Calculated properties

crystal & space group & method & result & expt. \\
\hline
TiVMnFe & F4̄3m & r²SCAN & crystallographic density Dx 6.53 g/cc; decomposition energy (negative if stable) 76 meV atom⁻¹; cohesive energy 4.46 eV per atom; density of states at the Fermi level 0.59 per eV per atom & - \\
Ga₃SiCN₃ & Pm & r²SCAN & crystallographic density Dx 5.48 g/cc; decomposition energy (negative if stable) 52 meV atom⁻¹; cohesive energy 4.99 eV per atom & - \\
LiMoAsO₆ & P4₂nm & r2SCAN+rVV10 & crystallographic density Dx 5.10 g/cc; cohesive energy 4.92 eV per atom & LiMoAsO6 (Pna21): density = 4.43 g/cm³ (X-ray density) \\
Na₂Si₂O₅ & Cmme & r²SCAN & crystallographic density Dx 2.33 g/cc; decomposition energy (negative if stable) 33 meV atom⁻¹; cohesive energy 5.55 eV per atom & Na2Si2O5 (monoclinic, P21/c): density = 2.6 g/cm³ \\
ordered K₀.₂₅Na₀.₇₅Ge₃P₃ & P4/m & r2SCAN+rVV10 & crystallographic density Dx 3.58 g/cc; cohesive energy 3.58 eV per atom & - \\
AcRh₂Sn & Cmcm & r²SCAN & crystallographic density Dx 9.96 g/cc; decomposition energy (negative if stable) -14 meV atom⁻¹; cohesive energy 5.13 eV per atom; density of states at the Fermi level 0.53 per eV per atom & - \\
datolite-type GdGeBO₅ & - & r²SCAN & crystallographic density Dx 5.80 g/cc; decomposition energy (negative if stable) 7 meV atom⁻¹; cohesive energy 6.25 eV per atom & - \\
KLaTe₂ & R3̄m & r²SCAN & crystallographic density Dx 4.58 g/cc; cohesive energy 4.10 eV per atom & - \\